Q: What does PET-OMAD-S (machine-learned potential) give for δ3-MoN (under biaxial strain of -2% in the (0001) plane)?
A: The energy relative to the unstrained cell is 13.64 meV/atom and the mean in-plane stress, positive in tension is -11.42 GPa.

Task: estimate the MACE-MPA-0 (machine-learned potential) result for RuCo [R-3m] (+2.25% shear strain between [11-20] and [0001]) (remark: not the ground state).
Answer: energy relative to the unstrained cell 2.674 meV/atom and shear stress 3.016 GPa

Task: estimate the SevenNet-l3i5 (machine-learned potential) result for MnB2 [P6/mmm] (+3% biaxial strain in the (0001) plane, other dimensions held).
Answer: energy relative to the unstrained cell 29.67 meV/atom and mean in-plane stress, positive in tension 19.70 GPa

Task: estimate the GFN1-xTB (tight binding) result for Ti₅SnN₆ [C2/m] (+4.5% biaxial strain in (001), no Poisson relaxation).
Answer: energy relative to the unstrained cell 60.59 meV/atom and mean in-plane stress, positive in tension 20.67 GPa

Task: estimate the MACE-MPA-0 (machine-learned potential) result for Ga₃AsSb₂ [Imm2] (under biaxial strain of +0.8% in the (001) plane).
Answer: energy relative to the unstrained cell 0.731 meV/atom and mean in-plane stress, positive in tension 0.526 GPa

Task: estimate the MACE-MPA-0 (machine-learned potential) result for rock-salt SnTe [Fm-3m] (-2% biaxial strain in the (001) plane).
Answer: energy relative to the unstrained cell 9.021 meV/atom and mean in-plane stress, positive in tension -2.322 GPa

Q: What does PET-OMat-S (machine-learned potential) give for sulvanite-type Cu₃TaSe₄ [P4̄3m] (-1.5% [111] uniaxial strain, lateral dimensions fixed)?
A: The energy relative to the unstrained cell is 0.872 meV/atom and the uniaxial stress, positive in tension is -0.821 GPa.

Q: What does PET-OMAD-S (machine-learned potential) give for Ti₂MoPtSi₄ [Pm] (under biaxial strain of +2% in the (001) plane)?
A: The energy relative to the unstrained cell is 9.300 meV/atom and the mean in-plane stress, positive in tension is 4.795 GPa.

Q: What does GGA-PBEsol give for Pb2ZrTiO6 [Pmm2] (+1.5% biaxial strain in the (010) plane, other dimensions held)?
A: The energy relative to the unstrained cell is 4.534 meV/atom and the mean in-plane stress, positive in tension is 3.388 GPa.

Q: What does SevenNet-l3i5 (machine-learned potential) give for Y₂Sc₂GaN₅ [R3m] (-3% biaxial strain in (0001), no Poisson relaxation)?
A: The energy relative to the unstrained cell is 32.31 meV/atom and the mean in-plane stress, positive in tension is -14.41 GPa.

Task: estimate the PET-MAD-S 1.6 (machine-learned potential) result for WSiC2 [P63mc] (-3.6% biaxial strain in the (10-10) plane).
Answer: energy relative to the unstrained cell 45.05 meV/atom and mean in-plane stress, positive in tension -17.49 GPa

Q: What does GGA-PBE give for AlGa₃Sb₄ [P4̄3m] (-3.6% biaxial strain in (110), no Poisson relaxation)?
A: The energy relative to the unstrained cell is 30.83 meV/atom and the mean in-plane stress, positive in tension is -4.851 GPa.

Q: What does PET-MAD-S 1.6 (machine-learned potential) give for Mg2SnGeN4 [Pc] (-2% uniaxial strain along [001])?
A: The energy relative to the unstrained cell is 3.221 meV/atom and the uniaxial stress, positive in tension is -3.907 GPa.

Q: What does GGA-PBEsol give for BaSrGa4Te8 [C2] (+1.5% uniaxial strain along [001])?
A: The energy relative to the unstrained cell is 0.831 meV/atom and the uniaxial stress, positive in tension is 0.595 GPa.

Task: estimate the r²SCAN result for BaTiO₃ [I4/m] (under biaxial strain of +2% in the (001) plane).
Answer: energy relative to the unstrained cell 3.657 meV/atom and mean in-plane stress, positive in tension 2.100 GPa

Task: estimate the MACE-MPA-0 (machine-learned potential) result for Zn₃O₄ [Fd3̄m] (under biaxial strain of +2.4% in the (111) plane).
Answer: energy relative to the unstrained cell 7.597 meV/atom and mean in-plane stress, positive in tension 4.432 GPa

Q: What does rSCAN give for an atomically thin sheet of C (-1% in-plane uniaxial strain perpendicular to the shortest lattice vector) (remark: doubtful: the k-mesh, or the interpolation on it, may be too coarse)?
A: The energy relative to the unstrained cell is 2.518 meV/atom and the uniaxial stress, positive in tension is -3.226 N/m.

Q: What does GGA-PBEsol give for ScCu₂GaO₄ [P3̄m1] (under biaxial strain of -3% in the (0001) plane)?
A: The energy relative to the unstrained cell is 17.89 meV/atom and the mean in-plane stress, positive in tension is -8.197 GPa.

Task: estimate the PET-OMAD-S (machine-learned potential) result for Hf₅Al₂C₃ [R3̄m] (under biaxial strain of +1% in the (0001) plane).
Answer: energy relative to the unstrained cell 2.909 meV/atom and mean in-plane stress, positive in tension 2.990 GPa

Q: What does SevenNet-l3i5 (machine-learned potential) give for MgCr4S8 [R3m] (+3% uniaxial strain along [11-20]) (remark: doubtful)?
A: The energy relative to the unstrained cell is 3.602 meV/atom and the uniaxial stress, positive in tension is 2.090 GPa.

Q: What does PET-OMAD-S (machine-learned potential) give for a sheet of TaS2 (-1.2% biaxial strain in its plane)?
A: The energy relative to the unstrained cell is 3.993 meV/atom and the mean in-plane stress, positive in tension is -1.721 N/m.

Q: What does SCAN give for Na₄Cr₄PAs₃ [Pmm2] (+2.4% uniaxial deformation along [001]) (remark: doubtful: it includes the strain energy of another functional's geometry)?
A: The energy relative to the unstrained cell is 3.319 meV/atom.

Task: estimate the r²SCAN result for LuTa3O9 [P21/m] (-2.25% biaxial strain in the (100) plane).
Answer: energy relative to the unstrained cell 13.52 meV/atom and mean in-plane stress, positive in tension -7.666 GPa

Q: What does MEAM (force field) give for Mn₂CoNi [Pmmm] (-1.5% biaxial strain in (001), no Poisson relaxation)?
A: The energy relative to the unstrained cell is 6.556 meV/atom and the mean in-plane stress, positive in tension is -6.290 GPa.